Calculated properties

DFT-PBEsol gives orthorhombic Ta<sub>4</sub>B<sub>7</sub>P in No. 65 (near configuration) (remark: doubtful) a pairwise interaction energy ΔE<sub>int</sub> (positive = repulsive) of -0.214 eV.
HISS predicts that monoclinic Zr<sub>7</sub>TaAu<sub>2</sub>C<sub>4</sub>As<sub>2</sub> in No. 8 (two solute atoms far from each other) (remark: doubtful: it includes the strain energy of another functional's geometry) has a pairwise interaction energy ΔE<sub>int</sub> (positive = repulsive) of 0.004 eV.